Simulation summary

* amorphous InGaZnO4 (cooled at 270 K/ps), Zn atom (bonded to 4 O; 3.61 Å from the defect) at interstitial H (charge -1; as H on metal; nearest metals Ga at 1.6 Å, Ga at 2.0 Å, In at 2.6 Å, Zn at 3.5 Å and Zn at 3.5 Å): r²SCAN (remark: not checked against measurements; a learned potential made the glass; usually not the lowest form at this charge; without the cell's charged background, about 0.2 eV higher per unit of positive charge; with the core hole its sign may differ) initial-state Zn 1s core-level shift (CLS) from the mean Zn binding energy in the defect-free film -0.44 eV, initial-state Zn 1s core-level binding energy shift relative to the same atom in the defect-free structure -0.11 eV